DFT results

1. Fe2AsI in R3m, at 3 GPa: r2SCAN+rVV10 DOS near E_F (about ±0.2 eV) 0.614 states/eV per atom, Fermi velocity averaged over the Fermi surface 2.669 10⁵ m/s, spin polarization near E_F -14.89 %, maximum site-projected spin moment 2.574 μB
2. vanadium tin sulfide (VSn2S6) in R-3: LDA DOS near E_F (about ±0.2 eV) 0.416 states/eV per atom
3. iron indium silicide (Fe6InSi) in P-6m2: LDA DOS near E_F (about ±0.2 eV) 0.864 states/eV per atom, spin polarization near E_F -5.91 %, maximum site-projected spin moment 2.027 μB
4. TiBi in Pm-3m: LAK DOS near E_F (about ±0.2 eV) 1.252 states/eV per atom, Fermi velocity averaged over the Fermi surface 3.773 10⁵ m/s
5. zirconium telluride (Zr5Te4) in I4/m, -1.6% biaxial strain in the (001) plane: r2SCAN DOS near E_F (about ±0.2 eV) 0.550 states/eV per atom, elastic strain energy 5.642 meV per atom, mean in-plane normal stress in the tension-positive convention -2.297 GPa
6. strontium vanadium sulfide (SrVS3) in Pm-3m, on the lattice of SrSiS3: r2SCAN DOS near E_F (about ±0.2 eV) 0.671 states/eV per atom, spin polarization near E_F 78.90 %, G_VRH 17.41 GPa, E_Hill 48.88 GPa, stiffness matrix element C11 90.54 GPa, stiffness matrix element C12 81.44 GPa
7. intermetallic Sr4Zn3Ga in Pmm2: r2SCAN DOS near E_F (about ±0.2 eV) 0.792 states/eV per atom, G_VRH 13.60 GPa, E_Hill 35.20 GPa, isotropic Poisson ratio (VRH) 0.294, speed of sound (longitudinal, polycrystalline) 3.370 km s⁻¹, aggregate shear-wave velocity V_S 1.820 km s⁻¹
8. Zn2GeVP4 in I-4: PBEsol DOS near E_F (about ±0.2 eV) 0.298 states/eV per atom, spin polarization near E_F 75.91 %, maximum site-projected spin moment 0.855 μB
9. intermetallic FePt2Pd in Pmmm, on the lattice of FePt2Ni: HISS DOS near E_F (about ±0.2 eV) 0.313 states/eV per atom, spin polarization near E_F -17.72 %, maximum site-projected spin moment 3.734 μB
10. intermetallic CrCo3 in Pm-3m: PBEsol DOS near E_F (about ±0.2 eV) 1.457 states/eV per atom, Fermi velocity averaged over the Fermi surface 2.060 10⁵ m/s, G_VRH 173.3 GPa, E_Hill 434.5 GPa, stiffness matrix element C11 459.2 GPa, stiffness matrix element C12 211.6 GPa
11. intermetallic PdAg2Sn4 in C2/m: r2SCAN+rVV10 DOS near E_F (about ±0.2 eV) 0.338 states/eV per atom
12. calcium gold arsenide (CaAuAs) in P-6m2: HSE06 DOS near E_F (about ±0.2 eV) 0.172 states/eV per atom, Fermi velocity averaged over the Fermi surface 5.826 10⁵ m/s